Within r²SCAN, Ag2PbTiS2Se2 in C2 is found to have a formation energy of -0.68 eV per atom.
Within r²SCAN, Sr5MgO6 in C2/m (+1% biaxial strain in the (100) plane) (remark: without LO-TO splitting) is found to have a highest zone-center phonon frequency of 458 cm⁻¹.
Within r²SCAN, CaHfO3 in C2/m is found to have a density of 6.305 g/cm³, a mean distance to the nearest neighbour of 2.057 Å, a lattice constant a of 11.72 Å, a lattice constant b of 3.724 Å, a lattice constant c of 6.479 Å and a β of the conventional cell of 96.70 °.
TaMn2 in I4/mmm was studied in HSE12+SOC, where its lowest optical phonon at the zone centre (negative if imaginary) equals 187.3 cm⁻¹.